Calculated properties

α-quartz silicon dioxide (#154), As–H defect pair (As_Si–H_i), spin magnetic moments of 1 and 0 μB in charge states +1 and 0, respectively, metastable in charge state +1 by DD-r²SCAN (remark: it has rearranged away from the named sites; one charge is never the lowest (negative U)) -> total mass-weighted distortion ΔQ (+1/0) 4.47 amu^½ Å, largest shift in atomic position between the relaxed +1 and 0 charge states 1.61 Å